Simulation summary

4H-SiC (No. 186), gold interstitial defect, 4H stacking, Q = +2 e, electron spin 1/2, symmetry ≈ Cs by DD-PBE0 on HSE06 geometries -> N↑ − N↓ summed over all Au atoms 0.16 electrons, N↑ − N↓ summed over all C atoms 0.73 electrons, N↑ − N↓ summed over all Si atoms 0.10 electrons
diamond cubic Si (Fd-3m), Au on Si's site next to Sb on Si's site, charge -1, spin 1/2, about Cs symmetry by DD-PBE0 on HSE06 geometries -> N↑ − N↓ summed over all Au atoms 0.18 electrons, N↑ − N↓ summed over all Sb atoms 0.01 electrons, N↑ − N↓ summed over all Si atoms 0.81 electrons